DFT results

## SnGe3Si2N8 (space group Pm, no. 6), uniaxially strained by -1% along [100]
HSE06@PBE results
calculated electronic band gap: 3.6 eV

## Al6Co2Pt (space group P4/mmm, no. 123), under an applied pressure of 2 GPa
DFT (PBEsol) results
calculated electronic band gap: 0.0 eV

## Al2NbTi3C2 (space group P-6m2, no. 187)
DFT (PBEsol) results
DOS within ~0.4 eV of EF: 0.362 states/eV per atom

## TaWS2Se2 (space group P3m1, no. 156), lattice parameters set to WReS2Se2 values
SCAN results
DOS within ~0.2 eV of EF: 0.437 states/eV per atom

## In2CTe (space group R3m), +2% biaxial strain in the (0001) plane
DFT (PBE) results
ΔE vs. the undeformed cell: 6.989 meV atom⁻¹
average of the two in-plane principal stresses (tension taken as positive): 2.144 GPa

## RhRu11 (space group Pmm2, no. 25)
DFT (PBE) results
volume: 14 Å³ per atom

## ZnPbS2 (space group Cm, no. 8), lattice parameters set to PbCdS2 values
rev-vdW-DF2 results
calculated electronic band gap: 1.0 eV

## CaYAl8 (space group Cmmm), -1.2% uniaxial strain along [010]
DFT (PBE) results
lattice parameter along the a axis: 6.032 Å
length of lattice vector b: 11.30 Å
lattice parameter c: 6.007 Å
calculated density: 2.796 g/cm³
average distance from each atom to its closest neighbor: 2.712 Å
minimum first-shell distance around Y: 3.254 Å

## ReMo3S8 (space group Pmm2, no. 25), -1% (010) biaxial strain
PBE+D3(BJ) results
DOS within ~0.4 eV of EF: 0.232 states/eV per atom
ΔE vs. the undeformed cell: 2.519 meV atom⁻¹
average of the two in-plane principal stresses (tension taken as positive): -2.435 GPa

## Hf2SrBaO6 (space group P4/mmm, no. 123), P4/mmm configuration, 33% heteroatomic pairs
DFT (PBEsol) results
remark: doubtful: it includes the strain energy of another functional's geometry
relative energy vs. Fm-3m ordering: -4.069 meV atom⁻¹

## AgCs3O (space group P63/mmc, no. 194), -1% (10-10) biaxial strain
mBJ results
calculated minimum vertical band gap: 2.053 eV

## Nb3TiHf2N6 (space group P3m1, no. 156)
DFT (PBE) results
remark: doubtful: it includes the strain energy of another functional's geometry
E_form: -1.4 eV/atom